Task: estimate the r2SCAN+SOC result for Ba5Mg2Sb5F [Cmcm, no. 63].
Answer: valence-band spin splitting 0.00 meV, linear spin-splitting coefficient for holes 0.00 eV Å, conduction-band spin splitting 0.00 meV and spin-splitting strength α in the conduction band 0.00 eV Å

Task: estimate the r2SCAN result for Y2CuIn [Fm-3m, no. 225].
Answer: bare conduction-electron plasma energy E_p 2.88 eV, position of the lowest plasmon resonance 12.31 eV, solar energy absorption of an opaque layer 48 %, T_vis of a 10 nm film 30 % and mean ε2 over 800–2500 nm (interband only, no Drude term) 31

Q: What does r2SCAN shifted to the HSE06 gap give for LiIO2F2 [Cmcm, no. 63]?
A: The threshold energy for direct absorption of 1 per micrometer is 6.12 eV, the calculated excess of the optical onset over the energy gap is 0.36 eV, the threshold energy for direct absorption of 10 per micrometer is 6.18 eV, the optical absorption coefficient for vertical transitions at a wavelength of 589 nm is 0.00 per μm and the theoretical maximum power conversion efficiency of a 0.5 μm thick solar cell from direct absorption is 0.0 %.

Q: What does r2SCAN give for MgTiNb [P4/nmm, no. 129]?
A: The cell volume per atom is 19.2 Å3/atom.